[PBEsol+DMFT at 600 K with a fixed double counting] Chevrel-phase TbMo₆S₈ (remark: 4f levels left out): magnetic ions' share of the states at the poorer edge of the gap by DMFT, taken as 0 if there is no gap or a wide band sets it = 0.00 %